Simulation summary

Formula	Space group	Case	Method	Remark	Result
OSG network (SiCOH) of composition Si27C18O45H54 with 1.5 silicon atoms per CH3 group	-	reaction Si-O + HBr → Si-Br + H-O of one molecule with one Si-O bond, at one 1.65 Å bond picked for a low transition state, with the attacked Si bonded to 3 O and 1 C, and the leaving O to 2 Si at an angle of 127° to the bond	r2SCAN+rVV10	the glass is a bond-switching model	zero-point correction to the energy of the molecule beside the bond before it reacts (relative to the free gas and the empty glass) 0.05 eV; zero-point correction to the reaction energy (from the free gas and the empty glass) 0.12 eV
amorphous InGaZnO4 of low density (5.53 g/cm³)	-	Zn atom (neighbours O at 1.93, 1.96, 1.97 and 2.09 Å; nearest metal In at 3.00 Å; 2.29 Å from the defect) at interstitial H (charge +1; as a hydroxyl; nearest metals Zn at 2.3 Å, Ga at 2.4 Å, Zn at 2.8 Å, Zn at 2.9 Å and Zn at 3.1 Å)	HSE06 on r2SCAN geometries	such values missed their lab check; a learned potential made the glass	quadrupole coupling C_Q of ⁶⁷Zn 25.4 MHz; field-gradient asymmetry η 0.78
(101) face of alpha-cristobalite SiO2 carrying 4.9 hydroxyls per square nanometre as single silanols	-	O atom (in C4H12NOSi; bonded to C and Si; accepting an H bond from O) of the adsorbed product of the step O-SiMe2(NMe2)* + N2O → O-SiMe(NMe2)(OMe)* + N2 (earlier: SiMe2(NMe2)2 binds at O-H and loses NMe2 as HNMe2), coverage 0.61 per nm²	PBEsol ΔSCF on r2SCAN+rVV10 geometries	its lab check passed, but had no case like this; the product may have lower forms	core-level O 1s binding energy (from the vacuum level of the adsorbate-free surface, calibrated to one measured line) 538.43 eV; core-level O 1s binding-energy shift (relative to the substrate's own line) 0.49 eV
Mo(cyclo[CCHCHCHCH]) adsorbed on Si-terminated tetragonal MoSi2(112)	-	-	optB88-vdW//rev-vdW-DF2	the same calculation in rev-vdW-DF2 missed its lab check	formation energy (against Mo(s), CH4(g) and H2(g)) 4.07 eV
clean Cu(111)	-	reaction HfCp(NMe2)3 → C11H22HfN3* + H* (by C-H scission; HfCp(NMe2)3 = (cyclopentadienyl)tris(dimethylamido)hafnium) at a full inhibitor layer of pivalic acid (bound by tBuCOOH → C5H9O2* + ½ H2; 3.4 per nm²), 1.48 nm² cell	r2SCAN+rVV10	an unconfirmed saddle; the inhibitors move aside, over an unknown barrier	reacting C-H distance at the transition state 1.87 Å; reacting H-Cu distance at the transition state 1.63 Å; reacting C-Cu distance at the transition state 3.35 Å
Al(CH3CH(CH2)CH3)Br2 adsorbed on Al-terminated Al3Ti(110)	-	-	rev-vdW-DF2	this method missed its lab check on binding energies	harmonic free energy of adsorption at 10 Pa (200 °C) -0.60 eV; harmonic free energy of adsorption at 10 Pa (300 °C) -0.32 eV; harmonic free energy of adsorption at 10 Pa (400 °C) -0.04 eV
product complex of the gas-phase ligand exchange InCp + Al(CH3)3 → In(CH3) + Al(CH3)2Cp	-	singlet	ωB97M-V//ωB97X-D3(BJ)	not checked against measurements	enthalpy at 298 K relative to the separated reactants 55.6 kJ/mol
c-Si	-	Si–Sb defect pair (Si_i–Sb_Si), charge 0, spin 1/2, about Cs symmetry, nucleus: Si with 4 Si at 2.35 to 2.41 Å, 3.21 Å from the atom with the most spin, mean of 2 alike	r2SCAN on HSE06 geometries	the isotropic part lacks core polarization	isotropic ²⁹Si hyperfine coupling a -78.4 MHz; axial ²⁹Si hyperfine coupling b (A∥ = a + 2b) -1.81 MHz
an isolated pair of neutral Rb and Ba atoms	-	lowest electronic state found, head-on collision, by centre-of-mass energy	scalar-relativistic LDA	not checked against measurements	distance of closest approach (at 1 eV) 2.801 Å; distance of closest approach (at 3 eV) 2.388 Å; distance of closest approach (at 10 eV) 1.992 Å; distance of closest approach (at 30 eV) 1.641 Å; distance of closest approach (at 100 eV) 1.277 Å; distance of closest approach (at 300 eV) 0.967 Å
initially bare monoclinic ZrO2(-111), after replacing 6.8 O per nm² by 2 F each	-	removal of one surface atom as ZrF4(g), 1.33 nm² cell	rev-vdW-DF2//r2SCAN+rVV10	not checked against measurements; an upper bound	removal energy (at the easiest site found, with any ligands taken from the surface) 3.03 eV
W2N (tungsten nitride)	I4_1/amd, No. 141	randomly distributed Al_W substitutional defects, 12.0 per 100 lattice sites, or 18% of the W sites	DFT-PBEsol	-	density 15.4 g/cm³; volume change from the perfect crystal with as many sites (uncertain by 0.5 points or more) -1.3 %
reaction SiCH2CHCH2(a) → CH2CHCH2(a) + Si(a) on CoSi2(111) (Si termination)	-	-	RPBE//rev-vdW-DF2	-	activation barrier from the adsorbed reactant 0.77 eV